DFT results

SiO₂/Ga₂AsSb heterojunction; dielectric-dependent PBE0 (remark: a learned potential made the glass; this method failed its lab check); theoretical insulator band gap 9.830 eV
TiO₂/SiGe heterojunction; dielectric-dependent PBE0 (remark: a learned potential made the glass; this method failed its lab check); theoretical insulator band gap 4.660 eV
amorphous Ta0.9Al0.1O2.4 on GaAs; dielectric-dependent PBE0 (remark: a learned potential made the glass; this method failed its lab check); theoretical insulator band gap 5.747 eV
amorphous Y0.9La0.1O1.29N0.14 on SiGe; dielectric-dependent PBE0 (remark: a learned potential made the glass; this method failed its lab check); theoretical insulator band gap 4.322 eV